First-principles data

[DFT-r2SCAN] iridium(IV) sulfide (#12): E_f = -0.47 eV atom⁻¹ [observed: IrS2 (Pnma): formation enthalpy -33 kcal/mol (298 K)]
[DFT-r2SCAN] RbNaIn4 (#191): Rb 4p electron count per atom (filled states) = 6.0, Rb 4p-band center vs. EF (occupied states) = -12.55 eV, In 5s electron count per atom (filled states) = 1.2, In 5s-band center vs. EF (occupied states) = -5.65 eV, In 5p electron count per atom (filled states) = 2.2, In 5p-band center vs. EF (occupied states) = -2.44 eV
[r²SCAN+U] Ba2Cu2NiF12 (#2): bandgap pressure coefficient αP = -31.1 meV/GPa, calculated volume deformation potential of the band gap aV = 1.85 eV, calculated logarithmic volume derivative of the minimum direct bandgap = 1.73 eV, logarithmic volume derivative of the magnetic moment = 0.14, B = 59.3 GPa
[DFT-r2SCAN] ScAgAu2Zn2 (#164): density of states at the Fermi level with spin-orbit coupling = 0.39 per eV per atom
[DFT-r2SCAN] CuAu3Zn2 (#65): absorption cross section per unit volume of a small sphere in water from 400 to 700 nm = 25 μm²/μm³, absorption cross section per unit volume of a small sphere in water from 700 to 1350 nm = 0.68 μm²/μm³
[r²SCAN+rVV10] Cs3TlSe3 (#12): cell volume per atom = 41.4 Å^3/atom
[DFT-r2SCAN] La3Au2Si3 (#63): Si 3p electron count per atom (filled states) = 3.0, Si 3p-band center vs. EF (occupied states) = -2.61 eV
[r²SCAN+U] RaCuFeF7 (#5): mh* along b = 6.6 m_0, c-axis hole mass mh,c = 14 m_0
[DFT-r2SCAN] scandium sesquiselenide (#12): elastic constant C11 = 106 GPa, elastic constant C12 = 25.0 GPa, elastic constant C13 = 28.2 GPa, elastic constant C22 = 109 GPa, elastic constant C23 = 28.8 GPa, elastic constant C33 = 92.4 GPa
[r²SCAN+U] Zn5MnO4(BO3)2 (#26): ρλ figure of merit along the worst transport axis = 878 ×10⁻¹⁶ Ω m², degree of spin polarization of the current = 100 %
[DFT-r2SCAN] HfTa14Nb (#65): reflectance at a wavelength of 450 nm = 40 %, reflectance at a wavelength of 550 nm = 35 %, reflectance at a wavelength of 633 nm = 61 %, reflectance at a wavelength of 650 nm = 66 %
[r²SCAN+U] Ba2ScWO6 (#166): absolute value of the spin moment μS at the W site (SOC included) = 0.40 μ_B